Calculated properties

r²SCAN+U gives Ni6MoO8 (Fm-3m) a volume of 10 Å³/atom.
DFT-HSE06 predicts that SmNaO₂ (I4₁/amd) has a volume of 15 Å³/atom.
DFT-r2SCAN predicts that Mg₂SiS₄ (Pnma) has a volume of 24 Å³/atom.
DFT-PBE gives MnAgF₄ (P2₁/c) a volume of 15 Å³/atom.